Calculated properties

* YIn(AsO4)2 (I-4m2): r²SCAN volume 12.6 Å³/atom
* Cu3SiO4 (P4/n): r2SCANh computed band gap 1.28 eV
* Ti2Ni3Be (P63/mmc): PBEsol+DMFT at 600 K with a fixed double counting magnetic ions' share of the states at the poorer edge of the gap by DMFT, taken as 0 if there is no gap or a wide band sets it 0.00 %
* Zr2Ni2In (P4/mbm): r²SCAN bulk modulus 139 GPa
* half-Heusler ZrIrAs (111) (F-43m): r²SCAN (remark: may be polar) surface energy 1.79 J/m2
* FeSi-type rhodium silicide: r²SCAN energy of formation -0.81 eV/atom; vs observed: formation enthalpy -122.17 kJ/mol
* Sr2CoRuO6 (C2/m): r2SCAN+U energy of formation -2.13 eV/atom
* Ti2TaSi2 (P4/mbm): r²SCAN energy of formation -0.79 eV/atom
* VPt8 (I4/mmm): r²SCAN shear modulus 89 GPa, Young's modulus 239 GPa
* Ti5Rh (Cmcm), (130) surface: r²SCAN surface energy 2.02 J/m2
* CoBe (Pm-3m): r²SCAN (remark: the magnetic order is undecided) largest atomic moment 0.51 μB, magnetisation 0.31 T, size of the spin polarisation at Fermi level 64 %, lead of parallel spins over the best other order 3 meV per magnetic atom
* AgZnAl (P3m1): r²SCAN volume 15.8 Å³/atom
* Ba3RuO6 (010) (P21/c): r²SCAN surface energy 0.63 J/m2
* Y5Au2 (311) (C2/c): r²SCAN surface energy 1.14 J/m2
* MnPt2 (I41/amd): r²SCAN density 16.51 g/cm³, energy above competing phases 1 meV/atom, cohesive energy 5.46 eV/atom, states at Fermi level 0.35 per eV per atom
* ordered W0.875Mo0.125 (13-41) (R-3m): r²SCAN surface energy 3.81 J/m2
* BiCo2O6 (P-31m): r2SCAN+U shear modulus 86 GPa, Young's modulus 224 GPa
* ordered Mg0.2Zn0.8S (P3m1): r2SCAN+rVV10 energy of formation -1.10 eV/atom
* pyrite-type manganese ditelluride: r²SCAN density 6.13 g/cm³, energy above competing phases 0 meV/atom, cohesive energy 2.99 eV/atom, states at Fermi level 0.02 per eV per atom; vs observed: density 6.15 g/cm³ (from lattice constant)
* RbCu2S3 (C2/m): HSE06 computed least direct gap 1.73 eV, computed band gap with spin-orbit coupling 1.54 eV
* NiGaSn (Pnma): r²SCAN shear modulus 52 GPa, Young's modulus 134 GPa
* HfMnAl (Imma), j: 0.65, double counting: fixed, bands: r2scan, kelvin: 600: r2SCAN+DMFT at 600 K with J = 0.65 eV and a fixed double counting, paramagnetic paramagnet's gap by DMFT 0.0 eV, paramagnet's largest lasting local moment along one axis by DMFT 0.79 μB, largest instantaneous local moment along one axis by DMFT 2.12 μB
* Sr2(CN2)Cl2 (C2/m): r2SCAN+rVV10 shear modulus 19 GPa, Young's modulus 51 GPa
* SrMn2As2 (I4/mmm): r²SCAN density 5.28 g/cm³, energy above competing phases -117 meV/atom, cohesive energy 3.72 eV/atom